Hf4AsN4Br2 (0001) surface (space group R-3m) by r2SCAN+rVV10 → electron work function 5.7 eV
ZrNb7 (space group P4/mmm), (421) surface by r²SCAN → electron work function 3.7 eV
Nb2Ti (21-30) surface (space group P-3m1) by r2SCAN+rVV10 → electron work function 4.3 eV
Zr3O2 (11-23) surface (space group R-3c) by r²SCAN → electron work function 3.4 eV